First-principles data

CoMnP (P-62m), started as Amm2 by r2SCAN (remark: doubtful: it includes the strain energy of another functional's geometry) → energy per atom referenced to the P-62m structure 0.31 meV per atom
BaI2 (P-3m1) by PBE+D4 (remark: doubtful: it includes the strain energy of another functional's geometry) → energy per atom referenced to the P-62m structure 94.22 meV per atom
RbO (P63/mmc) by rSCAN (remark: doubtful: it includes the strain energy of another functional's geometry) → energy per atom referenced to the P-62m structure 34.56 meV per atom